iron cobalt silicide (FeCo₆Si₃) (P2₁/m) by r2SCAN -> modulus of elasticity in shear 105 GPa, E 274 GPa
iridium sesquisulfide (Ir₂S₃) (Pbcn) by r2SCAN -> modulus of elasticity in shear 107 GPa, E 269 GPa